## InN (F-43m), under biaxial strain of -0.8% in the (001) plane
DFT (PBEsol) results
density: 6.967 g/cm3
mean distance to the closest neighbouring atom: 2.153 Å
shortest N–neighbor distance in the first coordination shell: 2.153 Å
largest N–ligand distance in the first coordination shell: 2.153 Å
out-of-plane strain ε_⊥ for the (001) orientation: 1.077 %
observed: unstrained InN (cubic, F-43m): density 6.97 g/cm³ (X-ray)

## Al2CuNi (P4/mmm)
DFT (PBEsol) results
density: 5.971 g/cm3
mean distance to the closest neighbouring atom: 2.515 Å
cell length a: 4.103 Å
c: 2.910 Å
mean distance d_avg of the 8 nearest atoms from the Ni site: 2.515 Å